Simulation summary

Within transition-state theory on HSE06-D3(BJ)//r2SCAN+rVV10 with a ωB97M-V cluster correction, the etch step (*Ge)(*GeH)(*Si)Si(OH) + HF(g) → (*Ge)(*Si)SiF(OH) + *GeH2 (HF breaking the Si-Ge dimer bond) on Si0.5Ge0.5(100), with OH on each dimer's Si and H on its Ge, on alternate sides of the row (at the Si that starts bonded to O at 1.66, Si at 2.36, Ge at 2.40 and Ge at 2.46 Å, whose 2.46 Å bond breaks, 1.22 nm² cell) (remark: r2SCAN+rVV10 missed its lab check on barriers; one random arrangement of the alloy) is found to have a log10 of the reaction rate per free site in s⁻¹ from the gas phase at 1 Torr and 25 °C of -15.7, a log10 of the reaction rate per free site in s⁻¹ from the gas phase at 1 Torr and 250 °C of -7.8, a log10 of the reaction rate per free site in s⁻¹ from the gas phase at 1 Torr and 600 °C of -3.5, a log10(k/s⁻¹) for barrier crossing from the adsorbed state at 25 °C of -14.5, a log10(k/s⁻¹) for barrier crossing from the adsorbed state at 250 °C of -2.7 and a log10(k/s⁻¹) for barrier crossing from the adsorbed state at 600 °C of 3.5.
Within transition-state theory on r2SCAN+rVV10, the reaction N2(g) → N2* (addition to dangling bonds; one N atom bonds to each site) at an atom of a step's edge and a top atom bonded to it (bare Si and bare C) on otherwise H-covered 4H-SiC(000-1) with bilayer steps (2.62 nm² cell) (remark: this method missed its lab check on barriers) is found to have a log10 of the reaction rate per free site in s⁻¹ from the gas at 1 Torr and 1100 °C of -1.9, a log10 of the reaction rate per free site in s⁻¹ from the gas at 1 Torr and 1350 °C of -1.2 and a log10 of the reaction rate per free site in s⁻¹ from the gas at 1 Torr and 1600 °C of -0.7.
The etch step (*O)3ZrF + H2O(g) → (*O)2ZrF(OH)···*OH (H2O adding across the Zr-O back bond; Zr in place of the reacting Si atom) on α-cristobalite SiO2(101) surface with 4.9 single silanols/nm² (supercell cross-section 1.63 nm²) was studied in transition-state theory on r2SCAN+rVV10 (remark: this method missed its lab check on barriers), where its log10 of the reaction rate per free site in s⁻¹ from the gas phase at 1 Torr and 600 °C equals 4.0, its log10(k/s⁻¹) for barrier crossing from the adsorbed state at 25 °C equals 1.0, its log10(k/s⁻¹) for barrier crossing from the adsorbed state at 250 °C equals 6.1 and its log10(k/s⁻¹) for barrier crossing from the adsorbed state at 600 °C equals 8.9.
Within transition-state theory on ωB97M-V//r2SCAN+rVV10, the reaction SiH2Cl2(g) + H* → SiH2Cl* + HCl(g) (exchange with a surface group; the two bonds swap partners) at a surface Ge atom on Ge(111) surface covered with adsorbed hydrogen (periodic surface cell, 1.25 nm²) (remark: not checked against measurements) is found to have a log10 of the reaction rate per free site in s⁻¹ from the gas at 1 Torr and 300 °C of -15.0, a log10 of the reaction rate per free site in s⁻¹ from the gas at 1 Torr and 400 °C of -12.5, a log10 of the reaction rate per free site in s⁻¹ from the gas at 1 Torr and 500 °C of -10.5, a log10(k/s⁻¹) from the adsorbed state at 300 °C of -6.3, a log10(k/s⁻¹) from the adsorbed state at 400 °C of -3.5 and a log10(k/s⁻¹) from the adsorbed state at 500 °C of -1.5.
The reaction SiH4(g) + H* → SiH3* + H2(g) (exchange with a surface group; the molecule's Si atom gives one of its own H atoms to the leaving group, and takes the surface's) at a surface Si atom on Si(001)-(2×1):H at an in-plane strain of +1.5% (periodic surface cell, 2.44 nm²) was studied in transition-state theory on HSE06-D3(BJ)//r2SCAN+rVV10 (remark: not checked against measurements), where its log10 of the reaction rate per free site in s⁻¹ from the gas at 1 Torr and 400 °C equals -10.9, its log10 of the reaction rate per free site in s⁻¹ from the gas at 1 Torr and 600 °C equals -7.1, its log10 of the reaction rate per free site in s⁻¹ from the gas at 1 Torr and 800 °C equals -4.6, its log10 of the reaction rate per free site in s⁻¹ from the gas at 1 Torr and 1000 °C equals -2.9, its log10(k/s⁻¹) from the adsorbed state at 400 °C equals -4.1 and its log10(k/s⁻¹) from the adsorbed state at 600 °C equals 0.0.
Within transition-state theory on HSE06-D3(BJ)//r2SCAN+rVV10 with a ωB97M-V cluster correction, the etch step (*N)2(*NH)Si(OH) + H2O(g) → (*N)2Si(OH)2···*NH2 (H2O adding across the Si-N back bond (to *NH), with a neighbouring group of the surface as the proton's relay) on (0001) face of beta-Si3N4 carrying 6.0 NH2 and 6.0 NH groups per square nanometer (supercell cross-section 1.50 nm²) (remark: r2SCAN+rVV10 missed its lab check on barriers) is found to have a log10 of the reaction rate per free site in s⁻¹ from the gas phase at 1 Torr and 25 °C of -27.7, a log10 of the reaction rate per free site in s⁻¹ from the gas phase at 1 Torr and 250 °C of -15.4, a log10 of the reaction rate per free site in s⁻¹ from the gas phase at 1 Torr and 600 °C of -8.7, a log10(k/s⁻¹) for barrier crossing from the adsorbed state at 25 °C of -25.6, a log10(k/s⁻¹) for barrier crossing from the adsorbed state at 250 °C of -10.0 and a log10(k/s⁻¹) for barrier crossing from the adsorbed state at 600 °C of -1.8.
Within transition-state theory on rev-vdW-DF2//r2SCAN+rVV10, the reaction Al(CH3)3(g) + H* → Al(CH3)2* + CH4(g) (exchange with a surface group; the molecule's C atom bonds to the surface group's H atom, and the rest of the molecule stays on the surface) at a surface P atom on H-covered In0.5Ga0.5P(001)-2×2 (one H on each dimer, 1.28 nm² cell) (remark: not checked against measurements; one random arrangement of the alloy) is found to have a log10 of the reaction rate per free site in s⁻¹ from the gas at 1 Torr and 400 °C of 1.8, a log10 of the reaction rate per free site in s⁻¹ from the gas at 1 Torr and 550 °C of 1.7, a log10 of the reaction rate per free site in s⁻¹ from the gas at 1 Torr and 700 °C of 1.6, a log10(k/s⁻¹) from the adsorbed state at 400 °C of 7.5, a log10(k/s⁻¹) from the adsorbed state at 550 °C of 8.6 and a log10(k/s⁻¹) from the adsorbed state at 700 °C of 9.3.
Within transition-state theory on rev-vdW-DF2//r2SCAN+rVV10, the reaction Ga(CH3)3(g) + H* → Ga(CH3)2* + CH4(g) (exchange with a surface group; the molecule's C atom bonds to the surface group's H atom, and the rest of the molecule stays on the surface) at a surface Al atom on hydrogen-covered AlN(0001) (0.75 ML H coverage, 1.00 nm² surface cell) (remark: not checked against measurements; other bonds change too) is found to have a log10 of the reaction rate per free site in s⁻¹ from the gas at 1 Torr and 1100 °C of -3.9, a log10 of the reaction rate per free site in s⁻¹ from the gas at 1 Torr and 1350 °C of -3.2 and a log10 of the reaction rate per free site in s⁻¹ from the gas at 1 Torr and 1600 °C of -2.6.
The reaction Si2H6 → SiH3* + SiH3* (dissociative adsorption) on bare TiN(100) (1.16 nm² cell) was studied in transition-state theory on rev-vdW-DF2//r2SCAN+rVV10 (remark: r2SCAN+rVV10 missed its lab check on barriers), where its log10 of the reaction rate per free site in s⁻¹ from the gas at 1 Torr and 300 °C equals 4.6, its log10 of the reaction rate per free site in s⁻¹ from the gas at 1 Torr and 400 °C equals 4.0, its log10(k/s⁻¹) from the adsorbed state at 100 °C equals 8.8, its log10(k/s⁻¹) from the adsorbed state at 200 °C equals 9.6, its log10(k/s⁻¹) from the adsorbed state at 300 °C equals 10.1 and its log10(k/s⁻¹) from the adsorbed state at 400 °C equals 10.4.
The etch step HF(g) → F (on 1 Mo) + H (on 2 Mo) (HF splitting its H-F bond, starting over Mo and S) on monolayer MoS2, with one top S in 16 missing (1.40 nm² cell) was studied in transition-state theory on HSE06-D3(BJ)//r2SCAN+rVV10 (remark: not checked against measurements), where its log10 of the reaction rate per free site in s⁻¹ from the gas phase at 1 Torr and 25 °C equals -2.8, its log10 of the reaction rate per free site in s⁻¹ from the gas phase at 1 Torr and 250 °C equals -0.5, its log10 of the reaction rate per free site in s⁻¹ from the gas phase at 1 Torr and 600 °C equals 0.9, its log10(k/s⁻¹) for barrier crossing from the adsorbed state at 25 °C equals 2.3 and its log10(k/s⁻¹) for barrier crossing from the adsorbed state at 250 °C equals 6.0.
The etch step *Mo + *OH + HF(g) → *Mo-F + H2O(g) (HF turning OH into H2O; once the site has reacted with 1 HF) on Mo(110), with half a layer of O in threefold hollows (2×1) (1.12 nm^2 surface supercell) was studied in transition-state theory on r2SCAN+rVV10 (remark: not checked against measurements; a lower path may exist; the products lie above the transition state), where its log10 of the reaction rate per free site (s⁻¹) from the gas at 1 Torr and 250 °C equals 4.6, its log10 of the reaction rate per free site (s⁻¹) from the gas at 1 Torr and 600 °C equals 3.6, its log10(k/s⁻¹) from the adsorbed state at 25 °C equals 7.5, its log10(k/s⁻¹) from the adsorbed state at 250 °C equals 9.6 and its log10(k/s⁻¹) from the adsorbed state at 600 °C equals 10.7.
The reaction O-H* + HfCl4 → O-HfCl3* + HCl (first ligand exchange) on anatase TiO2(001) with a terminal hydroxyl coverage of 4.7 OH/nm² (periodic surface cell, 1.28 nm²) was studied in transition-state theory on RPBE//r2SCAN+rVV10 (remark: r2SCAN+rVV10 missed its lab check on barriers; a lower path may exist), where its log10 of the reaction rate per free site in s⁻¹ from the gas at 1 Torr and 300 °C equals -7.0 and its log10 of the reaction rate per free site in s⁻¹ from the gas at 1 Torr and 400 °C equals -6.0.
The etch step *Ge + *OH + HF(g) → *Ge-F + H2O(g) (HF turning OH into H2O; once the site has reacted with 1 HF) on clean (110) facet of rutile-structured GeO2 (1.07 nm^2 surface supercell) was studied in transition-state theory on HSE06-D3(BJ)//r2SCAN+rVV10 (remark: not checked against measurements; sensitive to the slab's thickness; the products lie above the transition state), where its log10 of the reaction rate per free site (s⁻¹) from the gas at 1 Torr and 600 °C equals 4.4, its log10(k/s⁻¹) from the adsorbed state at 25 °C equals 11.3, its log10(k/s⁻¹) from the adsorbed state at 250 °C equals 11.7 and its log10(k/s⁻¹) from the adsorbed state at 600 °C equals 12.0.
Within transition-state theory on ωB97M-V//r2SCAN+rVV10, the ligand transfer F* + SiCl4 → Cl* + SiFCl3, which hands Cl to a top Hf atom (originally bonded to 6 F) on amorphous form of HfOF2 (1.39 nm^2 surface supercell) (remark: r2SCAN+rVV10 missed its lab check on barriers; a higher saddle may lie on the way; one site of one small amorphous model) is found to have a log10 of the reaction rate per free site (s⁻¹) from the gas at 1 Torr and 150 °C of -4.4, a log10 of the reaction rate per free site (s⁻¹) from the gas at 1 Torr and 250 °C of -3.4, a log10 of the reaction rate per free site (s⁻¹) from the gas at 1 Torr and 350 °C of -2.7, a log10(k/s⁻¹) from the adsorbed state at 150 °C of -0.7, a log10(k/s⁻¹) from the adsorbed state at 250 °C of 1.7 and a log10(k/s⁻¹) from the adsorbed state at 350 °C of 3.4.
The reaction SiH2Cl2(g) → SiHCl2* + H* (dissociative adsorption) at the two atoms of one dimer (bare Si and bare Si) on clean Si(001)-2×1, with one As atom just under the site (2.36 nm² cell) was studied in transition-state theory on r2SCAN+rVV10 (remark: this method missed its lab check on barriers), where its log10 of the reaction rate per free site in s⁻¹ from the gas at 1 Torr and 400 °C equals 1.5, its log10 of the reaction rate per free site in s⁻¹ from the gas at 1 Torr and 600 °C equals 1.5, its log10 of the reaction rate per free site in s⁻¹ from the gas at 1 Torr and 800 °C equals 1.5, its log10 of the reaction rate per free site in s⁻¹ from the gas at 1 Torr and 1000 °C equals 1.6, its log10(k/s⁻¹) from the adsorbed state at 400 °C equals 10.3 and its log10(k/s⁻¹) from the adsorbed state at 600 °C equals 10.7.